First-principles data

When beryllium [P6<sub>3</sub>/mmc] (pure shear stress on the (10-10) plane in the [-12-10] direction) is calculated with DFT-r2SCAN, the true stress in shear at 14.9% strain is 14.4 GPa, the true stress in shear at 16.2% strain is 14.2 GPa and the true stress in shear at 17.5% strain is 13.8 GPa.
When cadmium sulfide [P6<sub>3</sub>mc] (hexagonal wurtzite, shear plane (0001), shear direction [2-1-10], cell otherwise free to deform) is calculated with DFT-PBEsol, the true stress in shear at 1.4% strain is 0.21 GPa, the true stress in shear at 3.5% strain is 0.53 GPa, the true stress in shear at 7% strain is 1.03 GPa, the true stress in shear at 10.5% strain is 1.51 GPa, the true stress in shear at 14% strain is 1.93 GPa and the true stress in shear at 17.5% strain is 2.29 GPa.
When nickel trialuminide [Pnma] (cementite structure with lattice parameters c < a < b, shear on the (010) plane in the [001] direction, remaining stresses relaxed to zero) is calculated with RPBE, the true stress in shear at 1.4% strain is 1.12 GPa, the true stress in shear at 3.5% strain is 2.76 GPa, the true stress in shear at 7% strain is 5.06 GPa, the true stress in shear at 10.5% strain is 6.54 GPa, the true stress in shear at 14% strain is 7.65 GPa and the true stress in shear at 17.5% strain is 7.79 GPa.
When WC [P-6m2] (WC-type structure, in shear on (10-10) along [0001], other stresses relaxed) is calculated with DFT-r2SCAN, the true stress in shear at 15.1% strain is 34.3 GPa and the true stress in shear at 17.5% strain is 33.1 GPa.
When CaO [Fm-3m] (in shear on (001) along [110], other stresses relaxed) is calculated with RPBE, the true stress in shear at 21% strain is 11.6 GPa, the true stress in shear at 24.5% strain is 12.1 GPa, the true stress in shear at 28% strain is 12.0 GPa and the true stress in shear at 31.5% strain is 11.4 GPa.
When aluminum antimonide [F-43m] (pure shear stress on the (111) plane in the [-1-12] direction) is calculated with DFT-PBEsol, the true stress in shear at 1.4% strain is 0.34 GPa, the true stress in shear at 3.5% strain is 0.88 GPa, the true stress in shear at 7% strain is 1.83 GPa, the true stress in shear at 10.5% strain is 2.85 GPa, the true stress in shear at 14% strain is 3.90 GPa and the true stress in shear at 17.5% strain is 4.90 GPa.
When copper dialuminide [I4/mcm] (C16 phase, pure shear stress on the (110) plane in the [001] direction) is calculated with RPBE, the true stress in shear at 1.4% strain is 0.42 GPa, the true stress in shear at 3.5% strain is 0.99 GPa, the true stress in shear at 7% strain is 1.76 GPa, the true stress in shear at 10.5% strain is 2.32 GPa, the true stress in shear at 14% strain is 3.71 GPa and the true stress in shear at 17.5% strain is 4.98 GPa.
We ran DFT-r2SCAN on scandium trialuminide [Pm-3m] (L12, (001)[110] shear, remaining stress components relaxed to zero) and found that its true stress in shear at 1.4% strain is 1.22 GPa, its true stress in shear at 3.5% strain is 2.95 GPa, its true stress in shear at 7% strain is 5.57 GPa, its true stress in shear at 10.5% strain is 7.94 GPa, its true stress in shear at 14% strain is 9.91 GPa and its true stress in shear at 17.5% strain is 10.9 GPa.